{"compound": "amorphous In-Ga-Zn oxide (In:Ga:Zn = 4:1:1)", "system": "In atom (bonded to 6 O; 3.99 Å from the defect) at interstitial H (charge -1; as H on metal; nearest metals In at 1.8 Å, In at 3.1 Å, In at 3.4 Å, In at 3.5 Å and In at 3.5 Å)", "method": "r2SCAN meta-GGA", "remark": "not checked against measurements; a learned potential made the glass; usually not the lowest form at this charge; without the cell's charged background, about 0.2 eV higher per unit of positive charge; with the core hole its sign may differ", "In 1s binding energy shift in the initial-state approximation, relative to the In mean in the pristine film [eV]": 0.13, "initial-state ΔBE(In 1s) vs. the same atom without the defect [eV]": -0.03}
{"compound": "cubic (zinc-blende) ZnS(110) with H2S adsorbed two-thirds molecularly and one-third dissociatively as SH and H, at one molecule per surface Zn site", "system": "band of the wag of SH2 bonded to Zn (mixed with the rock of SH2 bonded to Zn; the higher in wavenumber of 2 such; one mode per cell) at the reacting site after the step S-H* + SiMe3(NMe2) → S-SiMe3* + HNMe2, 1.2 nm² supercell", "method": "r2SCAN+rVV10", "remark": "the product may have lower forms", "band position (harmonic approximation) [cm⁻¹]": 724, "harmonic vibrational frequency upon H-to-D isotopic substitution [cm⁻¹]": 519}
{"compound": "otherwise H-covered Si(110)", "system": "band of the scissor of SiH2 bonded to Cl and Si (one mode per cell) at the reacting site before the step SiH2Cl* → SiH* + HCl(g) (at two bonded surface atoms (Si-SiH2Cl and Si-H)), 1.3 nm² cell", "method": "rev-vdW-DF2", "remark": "not checked against measurements", "IR intensity per cell with the field normal to the surface [km/mol]": 4.5}
{"compound": "the aqueous cleavage of the Si-H bond of SiH2(OH)-H by F⁻", "system": "3 further explicit waters, etchant at 1 mol/L, associative path", "method": "ωB97M-V/SMD//B3LYP-D4", "remark": "this method missed its lab check", "Gibbs free energy of activation ΔG‡ at 25 °C for the greatest climb from the reactants or any previously reached minimum [kJ/mol]": 85.5, "log10 of the reaction rate per bond in 1/s from the Eyring equation at 25 °C with 1 M etchant": -2.2, "log_10 of the second-order transition-state theory rate constant per bond in M⁻¹ s⁻¹ (25 °C, dilute limit)": -2.2}